## a-Si3N4 surface bearing 4.3 NH2 groups and 4.3 NH groups per nm², reaction N-H* + Hf(MeCp)2Me2 → N-Hf(MeCp)2Me* + CH4 (Hf(MeCp)2Me2 = dimethylbis(methylcyclopentadienyl)hafnium) at a full inhibitor layer of acetylacetone (enol) (bound by Hacac + NH2* → C5H7O2* + NH3; 3.4 per nm²), A = 1.16 nm², P = 10 Pa
transition-state theory on HSE06-D3(BJ)//r2SCAN+rVV10 results
remark: not checked against measurements; from a constrained structure, not a true saddle; its edge-sharing tetrahedra may be unusually reactive; one patch of a glass that a learned potential made; the slab has a lower form; with estimated vibrations
log k (base 10, k in s⁻¹) for the surface reaction from the adsorbed state at 250 °C: -71.4

## amorphous HfO2 with 6.7 OH/nm², reaction Hf(NMe2)4 → HfC8H24N4(H)* (in which the surface's O-H bond parts, with what it took from the surface in brackets; Hf(NMe2)4 = tetrakis(dimethylamido)hafnium) at a full inhibitor layer of bis(dimethylamino)dimethylsilane (bound by SiMe2(NMe2)2 + H* → SiC4H12N* + C2H7N; 1.7 per nm²), A = 1.19 nm², P = 10 Pa
transition-state theory on ωB97M-V//r2SCAN+rVV10 results
remark: not checked against measurements; one patch of a glass that a learned potential made; with estimated vibrations
log k (base 10, k in s⁻¹) for the surface reaction from the adsorbed state at 250 °C: 3.6